ScMgPt6 [#123] by r2SCAN => absorptive part of the interband relative permittivity at 3 eV 15, absorptive part of the interband relative permittivity at 5 eV 9.2
NbVF6 [#2] by r2SCAN+U shifted to the HSE06 gap => 589 nm refractive index along an indicatrix axis inclined at 16° to b 1.66, refractive index (589 nm, 55° from c) 1.94, refractive index (589 nm, 39° from c) 2.18
Sr5Mg4Ga4 [#87] by r2SCAN => logarithmic volume derivative of the magnetic moment 1.45, K 31.6 GPa
Cs2TlBiBr6 [#14] by r2SCAN+rVV10 => average QTAIM charge of Cs 0.86 e, average QTAIM charge of Tl 0.68 e, average QTAIM charge of Bi 1.51 e, average QTAIM charge of Br -0.65 e
CsRbNaAs [P63mc] by r2SCAN+rVV10 => in-plane (ab) hole effective mass 3.8 mₑ, mh* along c 4.2 mₑ
YIrPtSi2 [#129] by r2SCAN => R(450 nm) 44 %, R(550 nm) 48 %, R(633 nm) 46 %, R(650 nm) 46 %
Sc3RuGa3 [#12] by r2SCAN => minimum ruthenium–gallium bond distance d_min 2.45 angstrom, nearest-neighbour spacing d(Ga–Ga) 2.59 angstrom, minimum scandium–ruthenium bond distance d_min 2.72 angstrom, minimum scandium–gallium bond distance d_min 2.83 angstrom
Cs2KTlCl6 [#225] by r2SCAN+rVV10 => volume 33.1 Å^3/atom
CuAlCr4Te8 [F-43m] by r2SCAN+rVV10 shifted to the HSE06 gap => direct-transition absorption coefficient α(589 nm) 35 per μm, theoretical maximum power conversion efficiency of a 0.5 μm thick solar cell from direct absorption 18.8 %
BaAgP3O9 [P212121] by r2SCAN => mean Bader atomic volume of silver 19.8 Å³, mean Bader atomic volume of barium 24.4 Å³, mean Bader atomic volume of phosphorus 2.9 Å³, mean Bader atomic volume of oxygen 16.2 Å³
SrGeN2 [#14] by r2SCAN => enthalpy of formation -0.70 eV atom⁻¹
Ni2IrZnB [#123] by r2SCAN => real part of the dielectric function at 633 nm -4.7, imaginary relative permittivity (2nk) at 633 nm 21
(N2H6)Cl2 [#205] by r2SCAN+rVV10 => average QTAIM charge of N -0.81 e, average QTAIM charge of H 0.52 e, average QTAIM charge of Cl -0.74 e
RhZn2 [Cmcm] by r2SCAN => L* value 79, CIELAB a* 2, CIELAB yellow-blue coordinate b* 3, C* value in CIELAB color space 4
Ti3NTe [Cmcm] by r2SCAN => zz component of the N electric-field-gradient tensor in its principal axis system -1.61 ×10²¹ V/m², asymmetry parameter η of the N EFG tensor 0.30, magnitude of the N quadrupole coupling constant 0.797 MHz, highest zero-field quadrupole resonance frequency of the N nuclei 0.658 MHz, zz component of the Te electric-field-gradient tensor in its principal axis system -11.0 ×10²¹ V/m², asymmetry parameter η of the Te EFG tensor 0.66
Cs2PaS3 [#63] by r2SCAN+rVV10 => enthalpy of formation -1.69 eV atom⁻¹